Computed values

Calculations on a neutral C interstitial defect (Cᵢ) in IrCu₇ (space group #225) (32-atom simulation cell) with HSE06 yield a density of states within about 0.4 eV of the Fermi level of 0.215 states/eV per atom.